First-principles data

formula & space group & functional & bulk modulus K [GPa] \\
\hline
B2 FeRh & Pm-3m & DFT (r2SCAN) & 216 \\
CaAcIn2 & Fm-3m & DFT (r2SCAN) & 41 \\
Sn2Pd3Li2 & #160 & r²SCAN+rVV10 & 97 \\
TaAgS3 & #63 & DFT (r2SCAN) & 93 \\
LaPt2B & P6222 & DFT (r2SCAN) & 136 \\
GdSeO3Cl & #62 & DFT (r2SCAN) & 40 \\
FeSbTe & P21/c & r²SCAN+rVV10 & 110 \\
Au3F8 & #14 & r²SCAN+rVV10 & 33 \\